Calculated properties

LaCrC2 (Amm2), spins 120° spiral by AM05 (remark: doubtful: it includes the strain energy of another functional's geometry) -> relative energy (ferromagnetic start = 0) 68.54 meV per Cr atom
Zr2Ti2CrN5 (#8), 120° spiral magnetic order by DFT-LDA (remark: doubtful: it includes the strain energy of another functional's geometry) -> relative energy (ferromagnetic start = 0) 147.4 meV per Cr atom
CrRhAs (#189), magnetic moments in a 120° arrangement by DFT-LDA (remark: doubtful) -> relative energy (ferromagnetic start = 0) -77.51 meV per Cr atom
Cr2Al (#164), 120° spiral magnetic order by DFT-LDA (remark: doubtful: it includes the strain energy of another functional's geometry) -> relative energy (ferromagnetic start = 0) -0.016 meV per Cr atom
BaCrF6 (#225), 120° spiral magnetic order by r2SCAN meta-GGA (remark: doubtful: the smearing may have much effect on the result) -> relative energy (ferromagnetic start = 0) 4.525 meV per Cr atom
CrNiSi (#62), ↑↑↓↓ spin order by DFT-LDA (remark: doubtful: it includes the strain energy of another functional's geometry) -> relative energy (ferromagnetic start = 0) 20.91 meV per Cr atom
CrAsSe (#29), ↑↑↓↓ spin order by M06-SX (remark: doubtful: the k-mesh, or the interpolation on it, may be too coarse) -> relative energy (ferromagnetic start = 0) 27.36 meV per Cr atom
CrTe2 (chromium ditelluride) (#12), 120° spiral magnetic order by DFT (PBEsol) (remark: doubtful) -> relative energy (ferromagnetic start = 0) 48.58 meV per Cr atom
α-Sr2CrO4, up-up-down spin configuration by HSE06 hybrid DFT (remark: doubtful: it includes the strain energy of another functional's geometry) -> relative energy (ferromagnetic start = 0) -20.40 meV per Cr atom
FeSi-type chromium monogermanide, noncoplanar tetrahedral spin state by r2SCAN meta-GGA (remark: doubtful) -> relative energy (ferromagnetic start = 0) -64.41 meV per Cr atom
RuCrSb2 (#26), ↑↑↓↓ spin order by DFT (PBEsol) (remark: doubtful) -> relative energy (ferromagnetic start = 0) 75.61 meV per Cr atom
HfCrAl6 (#123), 120° spiral magnetic order by DFT-LDA (remark: doubtful: it includes the strain energy of another functional's geometry) -> relative energy (ferromagnetic start = 0) 38.02 meV per Cr atom